Relaxed structures from a DFT study of interstitial O near the interface of SiO2 on 4H-SiC(11-20)

They can include metastable forms and reference structures, such as a clean host or a free molecule. Learned potentials proposed many of the starting structures, and made any amorphous part.

A periodic cell (C160H8O115Si212, charge +1, net moment 1 μB), relaxed in HSE06:
495
Lattice="10.6618 10.0772 0 -10.6618 10.0772 0 0.455 0.5969 26.1351" pbc="T T T"
C -2.563 12.192 0.54
C 8.106 12.19 0.542
C -4.252 9.521 0.615
C 6.415 9.52 0.622
Si -7.865 10.232 0.636
Si 2.797 10.233 0.638
C -7.832 12.154 0.59
C 2.819 12.155 0.606
Si 4.569 5.19 0.735
C -6.114 7.076 0.665
C 4.549 7.078 0.668
C -0.613 7.222 0.748
Si -4.321 7.621 0.673
Si 6.342 7.621 0.675
Si -2.55 10.288 0.726
Si 8.118 10.286 0.729
Si 4.572 15.265 0.734
Si 1.026 2.635 0.773
C 0.936 4.531 0.79
C -4.325 4.596 0.836
Si -0.738 5.353 0.799
C -9.585 9.513 0.761
C 1.077 9.515 0.761
Si 1.019 12.714 0.784
Si -4.335 12.804 0.783
Si 6.332 12.803 0.783
C 0.933 14.609 0.795
C -4.329 14.673 0.835
Si -0.741 15.43 0.801
C -0.613 17.298 0.751
Si 1.173 7.671 0.901
Si 1.173 17.747 0.903
Si -1.638 2.728 2.147
Si -1.644 12.805 2.146
Si 0.127 0.17 2.234
C -3.391 7.109 2.232
C 7.272 7.107 2.231
Si -1.616 7.771 2.24
C -6.99 9.616 2.208
C 3.675 9.616 2.206
C -1.65 9.658 2.239
C 9.016 9.657 2.241
Si -5.215 10.224 2.169
Si 0.123 10.248 2.232
Si 5.449 10.225 2.169
Si -6.965 12.743 2.194
Si 3.698 12.745 2.196
Si -1.614 17.848 2.242
C 0.123 2.054 2.27
C 3.684 4.55 2.253
C -1.633 4.62 2.28
Si -3.41 5.225 2.32
Si 1.912 5.16 2.298
Si -6.943 7.712 2.257
Si 3.719 7.712 2.257
C -5.202 12.112 2.269
C 0.116 12.131 2.273
C 5.462 12.113 2.269
C 3.686 14.629 2.252
C -1.636 14.696 2.28
Si 1.913 15.239 2.299
Si -3.412 15.301 2.32
C 1.984 7.03 2.382
C 1.985 17.109 2.384
C -4.306 9.616 3.734
C 6.359 9.615 3.731
C 2.795 12.135 3.748
C -2.53 12.164 3.726
C 8.138 12.164 3.729
Si 1.015 2.678 3.803
C -4.31 4.572 3.822
C 1.018 4.559 3.827
Si -0.749 5.212 3.813
Si 4.578 5.197 3.789
C -6.047 7.1 3.783
C -0.744 7.114 3.789
C 4.615 7.097 3.78
Si -4.281 7.732 3.772
Si 1.037 7.718 3.828
Si 6.382 7.731 3.769
C -9.632 9.608 3.775
C 1.028 9.608 3.77
Si -7.86 10.243 3.76
Si 2.802 10.243 3.754
Si -2.536 10.271 3.765
Si 8.13 10.272 3.767
C -7.867 12.135 3.753
Si -4.312 12.757 3.788
Si 1.014 12.756 3.799
Si 6.355 12.759 3.788
C -4.313 14.647 3.82
C 1.019 14.637 3.826
Si -0.748 15.29 3.811
Si 4.581 15.277 3.788
C -0.743 17.191 3.789
Si 1.039 17.796 3.831
Si 0.138 0.167 5.317
C 0.133 2.057 5.338
Si -1.64 2.692 5.297
C -1.64 4.579 5.337
C 3.688 4.57 5.325
Si -3.415 5.208 5.339
Si 1.916 5.2 5.343
C -3.405 7.104 5.316
C 7.259 7.103 5.312
Si -6.959 7.724 5.314
Si -1.635 7.733 5.318
Si 3.703 7.721 5.309
C -6.972 9.613 5.306
C -1.647 9.624 5.304
C 3.693 9.611 5.296
C 9.018 9.624 5.307
Si -5.197 10.242 5.292
Si 0.134 10.244 5.309
Si 5.468 10.244 5.286
C -5.199 12.134 5.321
C 0.13 12.134 5.328
C 5.468 12.136 5.321
Si -6.976 12.757 5.305
Si -1.643 12.769 5.29
Si 3.69 12.76 5.294
C -1.64 14.656 5.333
C 3.692 14.65 5.323
Si -3.416 15.284 5.334
Si 1.919 15.28 5.34
Si -1.633 17.81 5.318
C 1.926 7.096 5.352
C 1.927 17.175 5.355
C -6.072 7.101 6.85
C 4.591 7.097 6.842
Si -4.299 7.726 6.847
Si 6.365 7.727 6.838
C -4.308 9.615 6.842
C 1.025 9.613 6.849
C 6.358 9.615 6.833
Si -2.533 10.248 6.84
Si 2.802 10.243 6.834
Si 8.135 10.249 6.843
C -2.534 12.142 6.834
C 2.801 12.137 6.834
C 8.135 12.142 6.844
Si 1.023 2.683 6.875
C -4.304 4.575 6.868
C 1.026 4.572 6.878
Si -0.748 5.208 6.862
Si 4.582 5.201 6.854
C -0.743 7.104 6.855
Si 1.032 7.725 6.867
C -9.635 9.615 6.861
Si -7.859 10.243 6.853
C -7.862 12.137 6.859
Si -4.311 12.761 6.851
Si 1.024 12.762 6.857
Si 6.357 12.763 6.854
C -4.306 14.65 6.861
C 1.029 14.651 6.872
Si -0.744 15.287 6.856
Si 4.585 15.283 6.855
C -0.74 17.183 6.854
Si 1.036 17.804 6.872
C 0.14 2.064 8.426
Si -1.638 2.687 8.388
C -1.636 4.575 8.393
C 3.692 4.569 8.396
Si -3.412 5.205 8.394
Si 1.919 5.203 8.404
C -3.408 7.101 8.384
C 1.926 7.099 8.399
C 7.26 7.105 8.374
Si -6.961 7.725 8.383
Si -1.635 7.726 8.383
Si 3.7 7.722 8.367
C -6.972 9.616 8.4
C -1.645 9.615 8.379
C 3.692 9.61 8.376
C 9.025 9.618 8.385
Si -5.197 10.242 8.389
Si 0.131 10.247 8.381
Si 5.467 10.247 8.371
C -5.199 12.137 8.392
C 0.132 12.14 8.397
C 5.468 12.138 8.393
Si -6.976 12.758 8.405
Si -1.641 12.767 8.369
Si 3.691 12.762 8.369
C -1.634 14.656 8.385
C 3.697 14.65 8.39
Si -3.408 15.287 8.376
Si 1.925 15.285 8.398
C 1.928 17.18 8.403
Si -1.627 17.808 8.382
Si 0.141 20.325 8.402
C -4.301 4.568 9.929
C 1.033 4.573 9.947
Si -0.743 5.203 9.917
Si 4.59 5.2 9.917
C -6.069 7.098 9.911
C -0.736 7.098 9.917
C 4.6 7.096 9.894
Si -4.294 7.722 9.917
Si 1.032 7.726 9.921
Si 6.375 7.737 9.897
C -9.634 9.621 9.947
C -4.312 9.615 9.938
C 1.017 9.617 9.923
C 6.355 9.621 9.914
Si -2.536 10.243 9.911
Si 2.793 10.242 9.906
Si 8.138 10.247 9.918
C -2.533 12.141 9.907
C 2.794 12.13 9.893
C 8.136 12.139 9.93
Si -4.306 12.766 9.911
Si 1.026 12.766 9.931
Si 6.354 12.758 9.934
C -4.294 14.658 9.912
C 1.039 14.653 9.935
Si -0.73 15.289 9.905
Si 4.586 15.278 9.925
C -0.726 17.183 9.915
Si 1.045 17.807 9.934
Si 1.03 2.686 9.974
Si -7.857 10.243 9.951
C -7.856 12.136 9.969
C -1.626 4.567 11.448
C -3.379 7.087 11.439
C 7.297 7.132 11.422
Si -6.951 7.714 11.445
Si -1.615 7.726 11.447
Si 3.701 7.721 11.399
C -1.652 9.613 11.445
Si 5.446 10.246 11.444
Si 3.669 12.745 11.424
Si -1.628 12.769 11.423
C -1.617 14.66 11.433
Si -3.378 15.328 11.405
Si -1.591 17.822 11.447
Si -1.638 2.681 11.468
C 3.695 4.561 11.463
Si -3.405 5.189 11.453
Si 1.926 5.207 11.473
C 1.931 7.103 11.457
C -6.972 9.617 11.503
C 3.679 9.601 11.453
C 9.03 9.626 11.459
Si -5.203 10.245 11.488
Si 0.12 10.259 11.452
C -5.192 12.145 11.471
C 5.444 12.13 11.473
C 0.128 12.154 11.486
Si -6.971 12.755 11.518
C 3.694 14.624 11.456
Si 1.933 15.282 11.471
C 1.937 17.178 11.466
Si 0.151 20.334 11.494
C 0.149 2.078 11.551
C -6.008 7.005 12.901
C 4.659 7.055 12.873
Si 6.395 7.745 12.932
C -2.54 12.118 12.945
C 2.735 12.094 12.905
Si -4.217 12.862 12.868
C -4.259 14.713 12.923
C 1.068 4.619 13.045
Si -0.724 5.219 12.955
Si 4.607 5.187 12.956
C -0.715 7.103 12.992
Si -4.271 7.698 12.957
Si 1.045 7.762 12.98
C -9.627 9.625 13.035
C -4.335 9.599 13.024
C 0.989 9.626 12.991
C 6.312 9.624 12.985
Si -2.568 10.213 12.977
Si 2.757 10.222 12.982
Si 8.097 10.22 12.981
C 8.084 12.11 12.984
Si 6.328 12.739 13.024
Si 1.016 12.789 13.042
C 6.374 14.613 12.999
C 1.075 14.682 13.037
Si 4.596 15.206 12.996
Si -0.714 15.301 12.954
C -0.701 17.186 12.995
Si 1.09 17.816 13.018
Si 1.041 2.709 13.128
Si -7.839 10.242 13.084
C -7.821 12.157 13.113
Si 3.798 7.673 14.319
Si -1.705 2.712 14.436
Si -6.808 7.59 14.417
Si 3.566 12.648 14.428
O -4.861 12.723 14.368
Si -1.688 12.797 14.421
C -1.622 4.585 14.462
Si -3.371 5.244 14.463
C -3.392 7.086 14.486
C 7.255 7.131 14.495
C 2.029 7.252 14.519
Si -1.655 7.683 14.515
C -6.925 9.424 14.546
C -1.674 9.543 14.464
C 3.72 9.49 14.505
C 8.983 9.535 14.469
Si 0.027 10.222 14.492
C -1.646 14.675 14.464
Si -3.397 15.335 14.461
C 2.064 17.239 14.537
Si -1.632 17.758 14.514
Si 0.038 20.269 14.523
C 0.022 2.01 14.625
C 3.684 4.716 14.583
Si 1.905 5.399 14.556
Si 5.44 10.206 14.558
C 0.053 12.114 14.567
C 5.356 12.094 14.561
C 3.716 14.542 14.582
Si 1.978 15.368 14.588
Si -5.159 9.981 14.688
Si -7.381 12.959 14.773
C -5.256 11.728 15.167
H -2.171 9.914 15.368
H 8.501 9.919 15.375
H 2.066 2.911 15.58
H 2.875 12.114 15.619
O 4.772 7.041 15.74
O -5.918 7.1 15.736
O -4.228 4.963 15.831
O 0.93 5.087 15.816
O -0.977 6.919 15.842
O -7.588 9.389 15.844
O 3.112 9.409 15.835
O 6.124 9.399 15.835
O -6.385 12.108 15.803
O -4.343 14.994 15.783
O 0.94 15.104 15.81
O -0.979 16.979 15.843
Si -0.681 5.308 15.909
O -4.416 9.21 15.913
O 0.593 9.524 15.854
O -2.206 12.401 15.943
O 8.367 12.428 15.941
O 5.451 12.736 15.859
Si -0.659 15.371 15.902
O 0.568 19.505 15.861
O 0.226 2.384 16.029
Si 4.754 5.273 15.963
Si -4.36 7.581 16.013
Si 6.37 7.803 15.97
Si 1.765 8.427 15.97
O 0.335 12.506 15.951
Si 4.98 14.33 15.984
Si 1.776 18.43 15.976
Si -0.97 12.868 16.917
Si -1.088 2.805 16.952
O -1.112 4.427 17.206
O -1.081 14.485 17.198
O 1.628 7.611 17.342
O 4.275 4.944 17.442
O 6.926 7.447 17.437
O 4.378 14.645 17.43
O 1.624 17.642 17.364
O -3.729 7.259 17.476
O -0.924 12.134 18.314
O -1.119 2.078 18.352
Si -3.517 8.005 18.916
Si 7.122 8.124 18.933
O -2.093 8.793 18.946
Si 4.495 4.393 18.958
Si 1.678 7.8 18.951
O 8.547 8.888 18.977
Si 4.537 14.372 19.008
Si 1.673 17.897 18.957
O -4.832 8.929 19.096
O 5.798 9.031 19.097
O 3.247 8.083 19.205
O -7.45 8.189 19.234
O -6.809 13.023 19.152
O 0.564 8.905 19.339
O -4.599 14.413 19.299
O 0.545 18.999 19.317
O 3.939 12.938 19.352
O 6.095 14.393 19.407
O 3.74 10.468 19.617
O -6.739 10.557 19.605
O 1.38 6.476 19.84
Si -6.251 9.062 19.847
O 3.728 15.473 19.843
Si -1.393 2.12 19.94
Si 4.369 9.033 19.851
Si -1.352 12.194 19.869
O 1.376 16.585 19.86
O 3.762 5.4 19.955
Si -0.897 9.186 19.986
O -2.895 12.598 20.023
Si -0.883 19.292 20.007
O 1.721 1.952 20.246
O -3.455 7.035 20.19
O 7.139 7.106 20.163
Si -7.334 11.902 20.183
O 7.73 12.529 20.235
Si 3.285 11.824 20.284
O 1.69 12.027 20.287
O -1.075 10.722 20.413
O 9.648 10.742 20.468
Si -3.792 13.808 20.574
O -0.48 3.192 20.717
O -0.502 13.258 20.73
Si 6.835 13.774 20.709
Si 2.441 5.724 20.82
Si 2.457 15.8 20.783
Si 1.003 2.956 21.297
Si 0.982 13.055 21.313
O -2.939 14.979 21.265
O 1.751 4.386 21.37
O -2.954 4.846 21.405
O -0.981 8.42 21.395
O 4.569 8.634 21.399
O -6.085 8.66 21.402
O 1.757 14.47 21.354
O -0.974 18.485 21.391
Si -3.495 6.341 21.643
Si -3.517 16.44 21.601
O -6.922 11.998 21.741
O -4.795 13.327 21.716
O 3.703 11.824 21.838
O 5.746 13.33 21.787
O 3.013 16.691 22.017
O 2.974 6.631 22.055
O -5.017 6.382 22.195
O 5.631 6.365 22.182
Si -6.269 7.388 22.387
Si 4.38 7.374 22.398
Si -5.643 12.339 22.647
Si 4.977 12.27 22.705
O -2.572 17.083 22.738
O 1.018 2.308 22.788
O -2.554 7.006 22.771
Si -1.694 8.369 22.837
O 1.008 12.41 22.803
Si -1.689 18.431 22.834
O -4.779 11.036 22.998
O 5.906 11.007 23.013
O -2.701 9.584 23.154
O 7.983 9.579 23.155
O -6.284 7.914 23.908
O 4.393 7.911 23.914
Si -3.493 10.754 23.939
O -0.534 8.305 23.97
Si 7.195 10.743 23.951
O -2.593 12.104 23.957
O 8.083 12.099 23.961
O -6.11 13.034 24.015
O -0.538 18.359 23.975
O -0.618 3.762 24.067
O 4.51 12.954 24.075
O -0.628 13.848 24.076
Si 0.863 3.13 24.171
Si 0.854 13.223 24.187
O 2.226 4.017 24.355
O 2.219 14.109 24.37
O -3.064 4.552 24.468
O -3.07 14.637 24.462
Si -2.01 3.299 24.774
Si -2.022 13.378 24.774
Si 3.646 3.672 25.128
Si 3.629 13.743 25.151
Si -6.709 8.351 25.391
Si 3.957 8.354 25.393
Si -0.36 8.984 25.419
O -4.19 10.476 25.401
O 6.482 10.471 25.407
Si -0.362 19.052 25.419
Si -2.888 5.787 25.531
O -3.21 7.406 25.489
O 7.448 7.408 25.486
O -6.795 9.986 25.502
O 3.87 9.989 25.503
O -1.514 10.113 25.546
O 9.146 10.106 25.546
Si -2.893 15.866 25.531
O 0.77 2.45 25.643
O 4.313 5.098 25.554
O 0.967 9.955 25.554
O 4.321 15.164 25.554
O 0.963 20.028 25.554
O -1.28 5.64 25.701
O 2.472 7.745 25.72
O 0.763 12.533 25.652
O -1.286 15.721 25.704
O 2.47 17.819 25.722
H -4.655 12.967 25.753
H 6.015 12.963 25.753
H 1.916 5.528 26.056
H 1.912 15.604 26.058

A periodic cell (C160H8O115Si212), relaxed in HSE06:
495
Lattice="10.6618 10.0772 0 -10.6618 10.0772 0 0.455 0.5969 26.1351" pbc="T T T"
C -2.56 12.191 0.54
C 8.105 12.193 0.542
C -4.247 9.52 0.625
C 6.416 9.521 0.622
Si -7.863 10.231 0.635
Si 2.799 10.233 0.636
C -7.835 12.154 0.596
C 2.824 12.156 0.599
Si 4.571 5.19 0.737
C -6.111 7.078 0.667
C 4.551 7.078 0.671
Si -4.319 7.621 0.679
Si 6.343 7.622 0.675
Si -2.546 10.288 0.731
Si 8.118 10.288 0.73
Si 4.573 15.267 0.736
Si 1.025 2.636 0.778
C 0.936 4.532 0.792
C -4.325 4.598 0.837
Si -0.738 5.354 0.803
C -0.61 7.223 0.752
C -9.584 9.514 0.759
C 1.079 9.515 0.761
Si 1.023 12.714 0.779
Si -4.332 12.804 0.783
Si 6.332 12.805 0.784
C 0.935 14.61 0.791
C -4.327 14.674 0.834
Si -0.74 15.431 0.8
C -0.611 17.299 0.75
Si 1.176 7.672 0.903
Si 1.175 17.748 0.902
Si -1.639 2.729 2.148
Si -1.641 12.805 2.145
Si 0.128 0.171 2.233
C -3.389 7.108 2.235
C 7.273 7.108 2.231
Si -1.613 7.772 2.245
C -6.988 9.616 2.205
C 3.675 9.617 2.204
C -1.647 9.658 2.241
C 9.016 9.658 2.24
Si -5.213 10.224 2.172
Si 0.126 10.248 2.233
Si 5.45 10.226 2.169
Si -6.964 12.744 2.194
Si 3.699 12.745 2.194
Si -1.613 17.849 2.242
C 0.121 2.055 2.27
C -1.633 4.62 2.282
C 3.685 4.551 2.253
Si -3.409 5.225 2.324
Si 1.913 5.161 2.3
Si -6.941 7.713 2.258
Si 3.72 7.713 2.259
C -5.201 12.112 2.267
C 0.119 12.132 2.268
C 5.462 12.114 2.267
C 3.686 14.629 2.252
C -1.634 14.697 2.278
Si 1.914 15.239 2.297
Si -3.411 15.302 2.32
C 1.986 7.031 2.383
C 1.986 17.109 2.382
C -4.304 9.616 3.735
C 6.359 9.616 3.729
C -7.867 12.135 3.747
C 2.795 12.136 3.744
C -2.528 12.164 3.723
C 8.136 12.165 3.727
Si 1.014 2.679 3.801
C -4.31 4.572 3.823
C 1.018 4.56 3.827
Si -0.748 5.213 3.816
Si 4.58 5.198 3.789
C -6.046 7.099 3.782
C -0.743 7.114 3.791
C 4.615 7.098 3.781
Si -4.28 7.732 3.775
Si 1.038 7.719 3.831
Si 6.382 7.732 3.77
C -9.632 9.609 3.77
C 1.029 9.608 3.769
Si -7.86 10.244 3.757
Si 2.802 10.244 3.754
Si -2.534 10.272 3.767
Si 8.129 10.273 3.766
Si -4.31 12.758 3.787
Si 1.014 12.757 3.797
Si 6.353 12.759 3.789
C -4.312 14.648 3.818
C 1.019 14.638 3.823
Si -0.748 15.29 3.81
Si 4.581 15.277 3.789
C -0.742 17.192 3.787
Si 1.039 17.797 3.83
Si 0.136 0.168 5.313
C 0.13 2.057 5.33
Si -1.642 2.693 5.296
C -1.64 4.58 5.337
C 3.689 4.571 5.322
Si -3.415 5.208 5.343
Si 1.916 5.201 5.344
C -3.405 7.105 5.319
C 7.258 7.104 5.311
Si -6.958 7.723 5.314
Si -1.635 7.733 5.322
Si 3.703 7.722 5.312
C -6.971 9.612 5.299
C -1.647 9.624 5.304
C 3.691 9.612 5.294
C 9.017 9.625 5.303
Si -5.196 10.243 5.294
Si 0.135 10.244 5.311
Si 5.466 10.244 5.286
C -5.198 12.135 5.317
C 0.13 12.134 5.324
C 5.467 12.137 5.318
Si -6.976 12.759 5.297
Si -1.642 12.77 5.288
Si 3.689 12.76 5.293
C -1.64 14.657 5.33
C 3.692 14.65 5.321
Si -3.416 15.285 5.334
Si 1.919 15.28 5.34
Si -1.634 17.811 5.317
C 1.926 7.097 5.353
C 1.928 17.176 5.351
C -6.072 7.101 6.846
C 4.59 7.098 6.843
Si 6.363 7.728 6.84
C -4.308 9.616 6.843
C 1.023 9.613 6.849
C 6.354 9.616 6.829
Si -7.86 10.244 6.843
Si -2.532 10.249 6.843
Si 2.801 10.243 6.836
Si 8.13 10.25 6.84
C -7.864 12.137 6.839
C -2.533 12.142 6.827
C 2.8 12.137 6.83
C 8.13 12.143 6.837
Si -4.31 12.762 6.848
Si 1.02 2.684 6.866
C -4.304 4.576 6.87
C 1.025 4.572 6.875
Si -0.748 5.209 6.865
Si 4.582 5.204 6.855
C -0.745 7.105 6.858
Si -4.299 7.727 6.852
Si 1.032 7.725 6.872
C -9.637 9.615 6.853
Si 1.024 12.762 6.856
Si 6.355 12.764 6.854
C -4.306 14.651 6.858
C 1.029 14.651 6.868
Si -0.744 15.288 6.855
Si 4.585 15.283 6.855
C -0.741 17.184 6.85
Si 1.035 17.804 6.87
C 0.131 2.063 8.408
Si -1.645 2.689 8.384
C -1.639 4.577 8.393
C 3.692 4.571 8.392
Si -3.413 5.209 8.4
Si 1.918 5.203 8.406
C -3.41 7.105 8.39
C 1.922 7.099 8.401
C 7.257 7.106 8.372
Si -6.962 7.724 8.38
Si -1.635 7.728 8.391
Si 3.698 7.721 8.375
C -6.973 9.613 8.384
C -1.647 9.616 8.38
C 3.687 9.609 8.373
C 9.018 9.619 8.377
Si -5.199 10.244 8.391
Si 0.131 10.246 8.387
Si 5.462 10.247 8.371
C -5.201 12.138 8.384
C 0.134 12.14 8.393
C 5.466 12.14 8.388
Si -6.979 12.76 8.38
Si -1.64 12.767 8.365
Si 3.691 12.761 8.367
C 3.697 14.65 8.387
C -1.633 14.657 8.379
Si -3.409 15.288 8.378
Si 1.925 15.284 8.397
C 1.927 17.18 8.398
Si -1.631 17.808 8.381
Si 0.133 20.325 8.392
C -4.3 4.576 9.936
C 1.03 4.572 9.944
Si -0.745 5.206 9.923
Si 4.589 5.2 9.924
C -6.069 7.096 9.905
C -0.741 7.1 9.923
C 4.596 7.094 9.897
Si -4.296 7.731 9.927
Si 1.032 7.723 9.931
Si 6.368 7.734 9.902
C -9.643 9.62 9.933
C -4.317 9.622 9.944
C 1.013 9.614 9.925
C 6.347 9.62 9.908
Si -7.865 10.241 9.926
Si -2.537 10.246 9.917
Si 2.793 10.236 9.911
Si 8.125 10.247 9.912
C -7.867 12.133 9.915
C -2.531 12.142 9.896
C 2.801 12.129 9.889
C 8.122 12.141 9.919
Si -4.305 12.769 9.907
Si 1.035 12.763 9.928
Si 6.347 12.762 9.935
C -4.294 14.658 9.908
C 1.04 14.652 9.93
Si -0.73 15.291 9.903
Si 4.587 15.279 9.925
C -0.731 17.184 9.91
Si 1.039 17.806 9.929
Si 1.018 2.685 9.953
C 7.289 7.126 11.422
Si -6.956 7.709 11.434
Si 3.704 7.703 11.426
C 3.677 9.593 11.448
C 9.011 9.622 11.445
Si 5.44 10.241 11.447
Si 3.671 12.748 11.425
Si -1.603 12.772 11.403
C -1.614 14.661 11.422
Si -3.383 15.322 11.411
Si -1.605 17.816 11.447
C 0.112 2.075 11.511
Si -1.661 2.686 11.458
C -1.631 4.576 11.453
C 3.696 4.556 11.463
Si -3.408 5.21 11.468
Si 1.93 5.202 11.478
C -3.391 7.116 11.462
C 1.929 7.095 11.459
Si -1.615 7.734 11.461
C -6.98 9.602 11.467
C -1.662 9.617 11.454
Si -5.217 10.259 11.496
Si 0.12 10.252 11.464
C 5.445 12.134 11.472
C -5.202 12.154 11.463
C 0.147 12.15 11.475
Si -6.986 12.755 11.45
C 3.697 14.632 11.455
Si 1.931 15.28 11.469
C 1.931 17.176 11.459
Si 0.123 20.33 11.474
C -6.016 7.027 12.905
C 4.646 7.022 12.896
Si 6.381 7.719 12.949
C -7.914 12.094 12.931
C -2.491 12.133 12.899
C 2.737 12.099 12.899
Si -4.184 12.852 12.855
C -4.257 14.698 12.927
C 1.081 4.608 13.049
Si 4.605 5.141 13.002
Si -0.712 5.223 12.964
C -0.711 7.106 13.001
Si 1.071 7.736 13.007
Si -4.29 7.757 12.985
C 0.996 9.612 12.998
C 6.3 9.613 12.979
Si -7.895 10.21 13.006
Si -2.587 10.24 12.987
Si 2.763 10.221 12.981
Si 8.077 10.214 12.974
C 8.078 12.112 12.982
Si 1.02 12.788 13.043
Si 6.326 12.75 13.028
C 6.374 14.633 13.011
C 1.075 14.684 13.033
Si 4.596 15.223 12.999
Si -0.719 15.296 12.952
C -0.717 17.178 12.991
Si 1.065 17.805 13.009
C 0.995 19.683 13.011
Si 1.011 2.706 13.064
C -4.388 9.677 13.08
Si -1.699 2.718 14.43
Si -6.827 7.627 14.41
Si 3.855 7.671 14.391
O -4.528 12.497 14.393
Si 3.567 12.655 14.422
Si -1.685 12.792 14.414
C -1.626 4.596 14.466
Si -3.376 5.278 14.481
C -3.403 7.134 14.507
C 7.244 7.119 14.509
C 2.071 7.199 14.528
Si -1.648 7.695 14.523
C -6.987 9.457 14.513
C 3.709 9.513 14.481
C 8.968 9.533 14.453
C -1.681 9.556 14.461
Si 0.032 10.21 14.498
Si 10.677 10.193 14.506
Si -7.264 12.676 14.54
C -1.639 14.669 14.457
Si -3.404 15.327 14.479
C 2.05 17.249 14.534
Si -1.658 17.75 14.517
C 0.038 2.017 14.592
C 3.721 4.479 14.607
Si 1.986 5.321 14.595
Si 5.441 10.208 14.567
C 0.064 12.106 14.571
C 5.355 12.105 14.555
C 3.717 14.557 14.578
Si 1.976 15.374 14.585
Si -5.292 10.135 14.767
C -5.606 11.984 15.119
H -2.169 9.927 15.369
H 8.474 9.912 15.355
H 2.874 12.14 15.617
H -8.196 12.313 15.618
O -5.925 7.183 15.738
O 4.754 7.252 15.724
O -4.236 4.989 15.841
O 0.953 5.045 15.819
O -0.964 6.912 15.84
O -7.658 9.44 15.81
O 0.558 9.457 15.846
O 3.055 9.465 15.79
O 6.196 9.453 15.82
O -4.274 14.908 15.798
O 0.945 15.104 15.809
O -0.968 16.976 15.835
Si -0.653 5.304 15.902
O -4.477 9.335 15.935
O -2.183 12.381 15.942
O 8.415 12.417 15.946
O 5.465 12.753 15.852
Si -0.659 15.367 15.893
O 0.52 19.503 15.857
O 0.284 2.416 15.984
Si -4.377 7.696 16.008
Si 6.284 7.81 15.967
Si 1.778 8.4 15.957
O 0.352 12.497 15.957
Si 4.981 14.34 15.978
Si 1.737 18.442 15.964
Si -5.764 14.341 16.091
O -5.62 12.684 16.348
Si -1.024 2.805 16.932
Si -0.958 12.862 16.914
O -1.082 4.423 17.204
O -1.068 14.478 17.194
O 1.642 7.611 17.349
O 6.922 7.471 17.423
O 4.365 14.659 17.421
O 1.621 17.661 17.36
O 4.339 4.832 17.488
O -3.735 7.357 17.464
O -1.028 2.075 18.335
O -0.939 12.137 18.321
Si 1.693 7.802 18.95
Si -3.514 8.056 18.922
Si 7.133 8.104 18.914
O -2.086 8.833 18.966
O 8.563 8.871 18.981
Si 4.537 14.381 18.993
Si -6.143 14.453 19.021
Si 1.682 17.898 18.954
O -4.826 8.979 19.128
O 5.823 9.025 19.138
O 3.255 8.089 19.227
O -7.429 8.155 19.227
O 0.58 8.911 19.342
O 3.95 12.943 19.341
O -6.776 13.014 19.286
O 0.566 19.007 19.331
O -4.577 14.413 19.379
O 6.096 14.413 19.388
O -6.802 10.532 19.625
O 3.763 10.473 19.62
O 3.732 15.472 19.845
Si -1.367 2.125 19.909
O 1.383 6.486 19.851
Si 4.384 9.034 19.862
Si -6.26 9.057 19.857
Si -1.341 12.198 19.88
O 1.379 16.586 19.858
O 3.768 5.418 19.972
Si -0.872 9.202 19.995
Si -0.876 19.294 20.003
O 7.17 7.073 20.146
O -2.884 12.578 20.088
O -3.457 7.056 20.177
Si -7.347 11.876 20.248
O 7.751 12.553 20.162
O 1.71 1.948 20.281
Si 3.3 11.83 20.275
O 1.704 12.031 20.282
O -1.031 10.735 20.436
O 9.643 10.747 20.458
Si -3.782 13.788 20.638
O -0.486 3.201 20.721
O -0.486 13.274 20.723
Si 6.854 13.782 20.671
Si 2.444 5.734 20.828
Si 2.461 15.802 20.781
Si 0.993 2.971 21.309
Si 0.994 13.057 21.308
O -2.934 14.959 21.335
O 1.749 4.396 21.383
O -2.942 4.858 21.375
O -0.963 8.423 21.399
O 4.562 8.65 21.419
O -6.09 8.658 21.413
O 1.768 14.472 21.36
O -0.957 18.499 21.398
Si -3.49 6.349 21.624
Si -3.509 16.438 21.596
O 3.714 11.848 21.832
O -6.937 11.925 21.808
O -4.807 13.297 21.759
O 5.787 13.317 21.764
O 3.017 16.686 22.022
O 2.974 6.636 22.072
O -5.01 6.381 22.187
O 5.636 6.375 22.174
Si -6.265 7.382 22.389
Si 4.384 7.378 22.401
Si -5.649 12.301 22.682
Si 4.995 12.284 22.692
O -2.573 17.098 22.735
O 1.005 2.318 22.799
O -2.549 7.007 22.758
Si -1.681 8.364 22.835
O 1.013 12.409 22.798
Si -1.684 18.439 22.83
O -4.773 11.005 23.022
O 5.907 11.013 23.017
O -2.683 9.581 23.16
O 7.99 9.589 23.156
O -6.276 7.903 23.914
O 4.403 7.904 23.923
O -0.53 8.294 23.976
Si -3.477 10.743 23.95
Si 7.198 10.748 23.951
O -2.588 12.101 23.961
O 8.086 12.106 23.962
O -6.111 13.006 24.047
O -0.538 18.361 23.977
O -0.618 3.776 24.079
O 4.53 12.982 24.058
O -0.625 13.847 24.076
Si 0.861 3.139 24.18
Si 0.859 13.222 24.182
O 2.228 4.02 24.361
O 2.223 14.107 24.366
O -3.065 4.558 24.468
O -3.067 14.634 24.465
Si -2.011 3.305 24.778
Si -2.019 13.377 24.774
Si 3.644 3.669 25.138
Si 3.637 13.746 25.143
Si -6.705 8.35 25.392
Si 3.96 8.352 25.396
Si -0.359 8.981 25.422
O -4.182 10.472 25.411
O 6.485 10.476 25.408
Si -0.361 19.054 25.419
Si -2.889 5.791 25.534
O -3.211 7.409 25.491
O 7.449 7.408 25.487
O -6.792 9.986 25.5
O 3.872 9.988 25.503
O -1.513 10.11 25.548
O 9.149 10.11 25.547
Si -2.891 15.866 25.531
O 0.768 2.452 25.647
O 4.316 5.096 25.556
O 0.967 9.954 25.555
O 0.768 12.531 25.647
O 4.321 15.169 25.554
O 0.965 20.029 25.553
O -1.282 5.646 25.706
O 2.474 7.746 25.722
O -1.284 15.723 25.702
O 2.472 17.82 25.721
H -4.648 12.966 25.753
H 6.016 12.968 25.752
H 1.915 5.528 26.057
H 1.914 15.606 26.056
